Calculated properties

Crystal; Symmetry; Case; Functional; Remark; Energy relative to the P2/c structure [meV/atom]
SiSn; P63/mmc; -; optB88-vdW; doubtful: it includes the strain energy of another functional's geometry; 96.17
AlTaO4; I41/a; -; PBE; -; 53.58
monoclinic LuTaO₄; Pc; -; MACE-MPA-0 (machine-learned potential); -; 22.26
monoclinic YNbO₄; P2/c; started as Pc; LAK; doubtful: it includes the strain energy of another functional's geometry; 0.01
hexagonal ordered Sn₀.₅Ge₀.₅; P6₃/mmc; -; LDA+SOC; doubtful: it includes the strain energy of another functional's geometry; 52.08
M-type YTaO₄; -; -; RPBE; doubtful: it includes the strain energy of another functional's geometry; 5.33
B2 CoFe; Pm3̄m; -; PET-OMat-S (machine-learned potential); -; -58.75
ZnWO4; C2/c; -; LDA; doubtful: it includes the strain energy of another functional's geometry; 66.84
ilmenite-type ZnSnO₃; -; -; PBE+D3; doubtful: it includes the strain energy of another functional's geometry; -140.1